Q: What does DFT-r2SCAN give for zirconium cobalt hydride in Cmcm?
A: The maximum magnetic moment on an individual atom is 1.17 μ_B, the Js is 0.00 T, the magnitude of the spin polarization at the Fermi level is 0.0 % and the E(lowest non-FM order) − E(FM) is -58 meV per magnetic atom.

Task: estimate the Boltzmann equation in PET-OMat, on a structure that the potential relaxed and DFT didn't result for Ba3O6U in R-3 (temperature: 300).
Answer: relative coherence contribution to the lattice thermal conductivity at room temperature (BTE, machine-learned potential) 10 %, MLIP-BTE ratio of four-phonon to total scattering for heat-conducting modes at room temperature 5 % and phonon mean free path at which the normalized cumulative κL reaches 0.5 (BTE with an MLFF, T = 300 K) 49.2 nm